compound	space group	case	method	remark	result
Cu2CdTiTe4	I-42m	-	DFT-PBEsol	-	hole eff. mass (directional harmonic avg.) 0.421 m₀
tetragonal P3Cl14Br	I4/m, No. 87	-3% uniaxial deformation along [110], cell otherwise fixed	DFT-PBEsol	doubtful	hole eff. mass (directional harmonic avg.) 2.416 m₀
orthorhombic Mg3ZnSe2Te2	Pmm2, No. 25	-	WC	doubtful	hole eff. mass (directional harmonic avg.) 0.358 m₀
triclinic Na2Sb2TeSe3	P1, No. 1	-	DFT (LDA)	doubtful	hole eff. mass (directional harmonic avg.) 0.436 m₀
monoclinic magnesium cadmium iodide Mg2CdI6	C2/m, No. 12	at 4 GPa	r²SCAN+D3(BJ)	doubtful	hole eff. mass (directional harmonic avg.) 0.799 m₀
Al2SSe2	I41md	at 4 GPa	DFT (r2SCAN)	-	hole eff. mass (directional harmonic avg.) 0.463 m₀
monoclinic ScBr2I	C2/m, No. 12	-	r²SCAN+D3(BJ)	-	hole eff. mass (directional harmonic avg.) 0.745 m₀; Voigt–Reuss–Hill shear modulus 8.08 GPa; polycrystalline Young's modulus (Hill) 20.66 GPa; Poisson's ratio (Voigt–Reuss–Hill average) 0.279
monoclinic Ba2BiTaO6	-	biaxially strained by +3% in the (010) plane	DFT (r2SCAN)	-	hole eff. mass (directional harmonic avg.) 0.425 m₀; half-trace of the in-plane stress tensor (compression negative) 6.434 GPa
BaAgAlF6	P312	at 6 GPa	DFT (LDA)	doubtful	hole eff. mass (directional harmonic avg.) 6.261 m₀
Al6P2AsSb3	P3m1	-	TASK	-	hole eff. mass (directional harmonic avg.) 0.323 m₀
monoclinic Cs2CdSbH	P21/m, No. 11	-	DFT (r2SCAN)	doubtful	hole eff. mass (directional harmonic avg.) 2.518 m₀
orthorhombic GeClI	Pnma, No. 62	lattice fixed to that of SnClI	rev-vdW-DF2	doubtful	hole eff. mass (directional harmonic avg.) 0.779 m₀